Computed values

formula & system & functional & core-level Mo 3d5/2 binding energy (from the Fermi level, calibrated to one measured line) [eV] & core-level Mo 3d5/2 binding-energy shift (relative to the substrate's own line) [eV] \\
\hline
Mo(110) surface with a 1/2 ML (2×1) oxygen overlayer in threefold sites & surface Mo atom (bonded to O and 10 Mo, and to N of the adsorbate; 1.0 Å below the adsorbate-free surface's top heavy atom) beside intact adsorbed NH3, adsorbate coverage of 0.89 per nm² & PBEsol ΔSCF on r2SCAN+rVV10 geometries & 228.08 & 0.19 \\